Bi1 Cd1 I1 S2 (C2/m) by PET-OMat-S (machine-learned potential) → isotropic shear modulus μ (Hill approximation) 12.99 GPa, VRH Young's modulus 33.18 GPa, Poisson's ratio (Hill) 0.278, longitudinal sound speed in the polycrystalline material 2.644 km s⁻¹, transverse sound velocity vt of the polycrystalline aggregate 1.467 km s⁻¹, Debye temperature derived from elastic moduli 159.8 K